Ni5SiSeS [Cmcm] by SG4 => density of states N(E) averaged over approximately E_F ± 0.4 eV 0.562 states/eV per atom
IrSn4 [C2/m], Vac_Sn×, 30-atom cell by PBEsol => density of states N(E) averaged over approximately E_F ± 0.4 eV 0.419 states/eV per atom